DFT results

Crystal	Symmetry	Case	Functional	Remark	Result
NbO6Sr2Ti	No. 123	+1.6% (100) biaxial strain	WC	-	mean density of states in a window of roughly ±0.2 eV centred on E_F 0.205 states/eV per atom
AuPt	No. 227	-	RPBE	-	volume 17 Å3/atom
Al5CuNiPt2	No. 156	-0.75% uniaxial deformation along [0001]	DFT-PBEsol	-	cell length a 4.062 Å; unit-cell edge length c 10.18 Å; theoretical density 7.391 g/cm3; mean nearest-neighbour distance 2.459 Å; min. Ni–1NN distance 2.383 Å; longest center-to-vertex distance in the Ni coordination polyhedron 2.925 Å
Sc2Se4Sn	-	2D form	DFT-r2SCAN	doubtful	EA 5.7 eV